Simulation summary

Compound; Space group; System; Theory; Remark; Formation energy with the Fermi level at midgap [eV]
Bi4Ta2O11; P-1; Ta on Bi's site, site 2i at 0.25 0.87 0.02, in the growth that favours it most; r2SCAN with HSE06 band edges; further charges may be stable; 0.64
Ba3SrSb2O9; P-1; Ba antisite on the Sr site, 1b lattice site, (x, y, z) = (0, 0, 0.5), growth limit where this defect forms most easily; r2SCAN with HSE06 band edges; further charges may be stable; 0.25
calcium metagermanate perovskite; Pnma; Ge self-interstitial, under the most favorable growth conditions for the defect; r2SCAN with HSE06 band edges; further charges may be stable; 3.62
Ba5SrO6; C2/m; K at the Ba position, Wyckoff site 4g, x = 0, y = 0.34, z = 0, growth conditions minimizing the defect's E_form; r2SCAN with HSE06 band edges; -; -0.70
Mg2Mo3O8; P63mc; Re on Mo's site, in the growth that favours it most; r2SCAN with HSE06 band edges; further charges may be stable; -0.06
orthorhombic strontium hafnium oxide; Pnma; Al at the Hf position, under the most favorable growth conditions for the defect; r2SCAN with HSE06 band edges; -; -0.13
In2AlN3; Cmc2_1; Eu at the In position, chemical potentials set by the host's decomposition products; r2SCAN with HSE06 band edges; further charges may be stable; 1.01
Ge3F8; P2_1/c; O at the F position, Wyck. 4e, frac. coords 0.02 0.56 0.36, defect's lowest-energy growth limit; r2SCAN+rVV10 with HSE06 band edges; -; 0.76
AlVO4; C2/m; V on Al's site, in the growth that favours it most; r2SCAN with HSE06 band edges; -; -1.02
laurionite-type barium hydroxide iodide; -; La at the Ba position, under the most favorable growth conditions for the defect; r2SCAN+rVV10 with HSE06 band edges; further charges may be stable; 1.14
polonium(IV) oxide (PoO2); Fm-3m; Ta at the Po position, under the most favorable growth conditions for the defect; r2SCAN with HSE06 band edges; further charges may be stable; -0.75
Tm3B5O12; Pmna; Ge at the B position, 4h site at (0, 0.46, 0.85), under the most favorable growth conditions for the defect; r2SCAN with HSE06 band edges; further charges may be stable; 1.07
La2MgNiO6; R-3; Cr at the Ni position, under the most favorable growth conditions for the defect; r2SCAN with HSE06 band edges; -; -0.09
Cd2OSe; I-42d; Co at the Cd position, under the most favorable growth conditions for the defect; r2SCAN with HSE06 band edges; -; 0.39
ordered PbZr0.5Ti0.5O3; R3m; Co at the Ti position, under the most favorable growth conditions for the defect; r2SCAN with HSE06 band edges; further charges may be stable; 0.46
Zr3GeO8; I-42m; Sb on Ge's site, in the growth that favours it most; r2SCAN with HSE06 band edges; -; 0.74